Calculated properties

| formula | symmetry | system | method | remark | result |
|---|---|---|---|---|---|
| Ba2Pt6GeAs | R-3m | (11-20) surface, 10.0 Å film | HSE06 | doubtful: it includes the strain energy of another functional's geometry | surface energy γ 0.85 J m-2 |
| PbAt2 | R-3m | sheet, 3 layers | LDA | - | ionization potential (IP) 5.94 eV |
| MgCuIn4 intermetallic | I4/mcm | Li-for-Mg substitution, 1 in 4 | r²SCAN+rVV10 | doubtful | density of states within about 0.4 eV of the Fermi energy 0.288 states/eV per atom |
| copper silicide (Cu7Si) | Fm-3m | Ge-for-Si substitution, 1 in 4 | r2SCAN | - | ΔE_sub 0.38 eV |
| Zr3Ir2PdAl3 intermetallic | P-62m | - | r2SCAN | - | volume 17.4 Å^3/atom |
| In8P3As4Sb | R3m | neutral In vacancy (site 8 of 8), 48-atom cell | r2SCAN | - | average displacement of first-nearest-neighbor atoms away from the defect site -0.028 Å; displacement d_max of the most displaced host atom 0.342 Å |
| MgZrZn2 | P4/mmm | - | r2SCAN | - | volume 17.7 Å^3/atom |
| Ga2InB3AsSb5 | Pmm2 | - | PET-OMAD-S (machine-learned potential) | - | ΔEf 0.27 eV atom⁻¹ |